Task: estimate the HSE06 on r2SCAN geometries result for an O atom (neighbours Zn at 1.90 Å (which has 3 O), Zn at 2.08 Å (4 O), Zn at 2.14 Å (4 O), In at 2.21 Å (5 O); 2.59 Å from the defect) at an O vacancy holding two H (charge +1; as two H on metals; the missing O was bonded to 2 In and 2 Zn; nearest metals Zn at 1.8 Å, Zn at 2.4 Å, In at 2.5 Å, In at 2.6 Å and Zn at 2.7 Å) in amorphous In-Zn oxide (In:Zn = 1:3) (remark: a learned potential made the glass; the structure isn't a minimum in HSE06; this form is never the stable one in HSE06).
Answer: isotropic ¹⁷O hyperfine coupling -4.4 MHz, principal ¹⁷O hyperfine value (smallest in size) 8.4 MHz, principal ¹⁷O hyperfine value (middle in size) 8.9 MHz and principal ¹⁷O hyperfine value (largest in size) -30.6 MHz

Task: estimate the harmonic transition-state theory on optB88-vdW//rev-vdW-DF2 result for loss of one F atom from adsorbed AlF3 to the surface, forming AlF2* and F*, on Al-terminated Al3Ta(110) (remark: the same calculation in rev-vdW-DF2 missed its lab check on barriers).
Answer: log10 of the forward rate constant in s⁻¹ (200 °C) 4.8, log10 of the forward rate constant in s⁻¹ (300 °C) 6.4, log10 of the forward rate constant in s⁻¹ (400 °C) 7.5, log10 of the backward rate constant in s⁻¹ (300 °C, per site at unit coverages) 13.1 and log10 of the reaction probability per collision from the gas (300 °C) 0.0

Task: estimate the r2SCAN result for Ti at the Σ5 (001) twist grain boundary in fcc Ir (one solute atom per 0.74 nm²) (remark: not checked against measurements).
Answer: free-surface segregation energy from a substitutional site in bulk Ir (negative if bound) (solute at its most stable site on either fracture surface) -0.33 eV

Q: What does r2SCAN+rVV10 give for SiH3(NiPr2) adsorbed on Si(100)-(2×1), with one OH and one H on each dimer, and every OH on the same side of the row (coverage 0.85 per nm², intact)?
A: The deformation energy of the surface is 0.14 eV, the deformation energy of the adsorbate is 0.07 eV, the interaction energy of the deformed adsorbate and surface is -0.91 eV and the nonlocal dispersion term of the adsorption energy is -0.41 eV.

Q: What does transition-state theory on ωB97M-V//r2SCAN+rVV10 with a CCSD(T) cluster correction give for the reaction O-H* + SiHCl3 → O-SiHCl2* + HCl (first ligand exchange) on amorphous SiO2 with an areal OH density of 4.1 groups/nm² (1.45 nm² surface cell) (remark: r2SCAN+rVV10 missed its lab check on barriers; one patch of a glass that a learned potential made)?
A: The log10 of the rate constant of crossing the barrier in s⁻¹ (from the adsorbed state, 300 °C) is 2.0 and the log10 of the rate constant of crossing the barrier in s⁻¹ (from the adsorbed state, 400 °C) is 3.4.

Task: estimate the a mean-field microkinetic model on RPBE//rev-vdW-DF2 (worse than guessing on published processes) result for thermal-mode ALD Ru on Ru(0001) (precursor: RuO4, co-reactant: CH3CH2OH) (doses: 10 Pa for 2 s then 100 Pa for 10 s, with 5 s purges) (remark: this model missed its lab check; etching; that may be false, as this functional puts deposition too far uphill; etching may be this functional's error).
Answer: net Ru growth per cycle (400 °C) -1.5 atoms/nm²

Task: estimate the ωB97X-D3(BJ) result for the gas-phase insertion PtCl2(CO)2 + SiCl2 → Pt(SiCl3)Cl(CO)2.
Answer: Hirshfeld charge on the Pt in the product 0.21 e and Hirshfeld charge on the Si in the product 0.19 e

Task: estimate the r2SCAN + defect scattering theory result for off-center B on the Al site in tetragonal CuAl2 (I4/mcm) (remark: not checked against measurements).
Answer: residual resistivity in the dilute limit (averaged over directions) 7.05 μΩ cm per at.%, residual resistivity in the dilute limit (along a) 7.34 μΩ cm per at.% and residual resistivity in the dilute limit (along c) 6.46 μΩ cm per at.%

Q: What does r2SCAN give for Se_C in 4H-SiC (2b site, CN = 4 (Si), d_avg = 1.88 Å) (remark: this charge state isn't settled)?
A: The distance from the Se atom to its nearest neighbour, Si (charge +2) is 2.23 Å, the displacement of the Se atom from the lattice site (charge +2) is 0.01 Å, the distance from the Se atom to its nearest neighbour, Si (charge 0) is 2.24 Å and the displacement of the Se atom from the lattice site (charge 0) is 0.07 Å.

Task: estimate the PBEsol result for the (5 5 -2) free surface of cubic Ta (Im-3m) (miscut from (110), without reconstruction) (remark: not checked against measurements).
Answer: work function 4.3 eV

Q: What does HSE06 on r2SCAN geometries give for an O vacancy (charge +1; the missing O was bonded to 3 Ga and 1 Zn; nearest metals Ga at 1.7 Å, Ga at 2.0 Å, Ga at 2.4 Å, Zn at 2.6 Å and Ga at 3.6 Å) in amorphous oxide with a metal composition of In:Ga:Zn = 1:4:1 (remark: not checked against measurements; a learned potential made the glass; this form is never the stable one in HSE06)?
A: The standard deviation of the whole ESR pattern from In, Ga and H hyperfine splittings is 74.8 mT, the standard deviation of the whole ESR pattern from In, Ga and H hyperfine splittings (without the nucleus that adds most) is 20.8 mT and the participation ratio of the spin (as a share of a cell of about 170 atoms) is 0.035.

Q: What does B3LYP-D4/C-PCM with 12 explicit outer waters give for aqueous [Ga(CH3N5)(OH)(H2O)4]²⁺ (octahedral, singlet, ligand bound by 1 ring N, protonated at ring N; ligand, in any protonation state: 5-aminotetrazolate)?
A: The mean bond length from Ga to the ligand's ring N is 2.077 Å, the mean bond length from Ga to hydroxide is 1.905 Å, the mean bond length from Ga to water is 2.037 Å, the number of hydrogen bonds donated to the outer waters is 8 and the number of hydrogen bonds accepted from the outer waters is 2.

Task: estimate the r2SCAN ΔSCF on r2SCAN+rVV10 geometries result for a Cl atom (in Cl3MoO; bonded to Mo, and to Cu of the surface; one of 2 alike) of the adsorbed product of the step MoOCl4 → MoOCl3* + Cl* on clean Cu(111) (at a coverage of 1.14/nm²) (remark: its lab check passed, but had no case like this; may be in another magnetic state; the product may have lower forms).
Answer: core-level Cl 2p3/2 binding energy (from the Fermi level, calibrated to one measured line) 198.26 eV

Q: What does r2SCAN-D4//ωB97X-D3(BJ) give for gaseous BiF (name: bismuth monofluoride) (remark: not checked against measurements)?
A: The vertical ionization energy is 8.49 eV, the adiabatic ionization energy is 8.48 eV, the vertical electron affinity is 1.22 eV, the adiabatic electron affinity is 1.35 eV and the anion vertical detachment energy is 1.36 eV.

Q: What does r2SCAN give for Nb_Si in sinoite (Si2ON2) (remark: this charge state isn't settled)?
A: The distance from the Nb atom to its nearest neighbour, O (charge -3) is 1.76 Å and the displacement of the Nb atom from the lattice site (charge -3) is 0.77 Å.

Q: What does scalar-relativistic r2SCAN give for an isolated Li⁰–Ca⁰ atom pair (putative electronic ground state)?
A: The highest occupied orbital energy (2.2 Å apart) is -2.88 eV, the highest occupied orbital energy (2.4 Å apart) is -2.62 eV, the highest occupied orbital energy (2.6 Å apart) is -2.78 eV, the highest occupied orbital energy (2.8 Å apart) is -2.82 eV and the highest occupied orbital energy (3 Å apart) is -2.87 eV.